When VMo2SiN2 (P4mm) is calculated with PBEsol, the volume is 11.1 Å³ per atom.
When Co2B3 (P63/mmc) is calculated with HISS, the volume is 7.6 Å³ per atom.
We ran optB88-vdW on tetragonal SnAsO<sub>4</sub> (I-4m2) and found that its volume is 13.9 Å³ per atom.
We ran BEEF-vdW on monoclinic W<sub>2</sub>Ta<sub>3</sub> (C2/m) and found that its volume is 17.3 Å³ per atom.
We ran LDA on tetragonal GaAlNi<sub>4</sub>Ti<sub>2</sub> (P4/mmm) (remark: doubtful: it relaxed to a cell whose proportions differ from the given one's by over 8%) and found that its volume is 12.0 Å³ per atom.
When Ir3Pt2Al5 (P4/mmm) (-2% biaxial strain in the (001) plane) is calculated with MACE-MPA-0 (machine-learned potential), the volume is 13.9 Å³ per atom.
We ran HSE06 on SrCdW2O8 (I-4) and found that its volume is 13.8 Å³ per atom.
When Mo4Ru6CoNi (Cm) (-0.75% uniaxial strain along [001]) is calculated with PET-OMAD-S (machine-learned potential), the volume is 13.5 Å³ per atom.
We ran rev-vdW-DF2 on trigonal GaNaSSe (P3m1) and found that its volume is 24.3 Å³ per atom.
When Ti3TaSe8 (P-3m1) is calculated with r2SCAN+rVV10, the volume is 22.1 Å³ per atom.
We ran r2SCAN on Ti3Co2Ga3 (P-62m) and found that its volume is 14.2 Å³ per atom.
We ran PBEsol on trigonal NiSrSO<sub>6</sub> (P312) (biaxial ε<sub>∥</sub> = +1%, (0001) plane) and found that its volume is 11.5 Å³ per atom.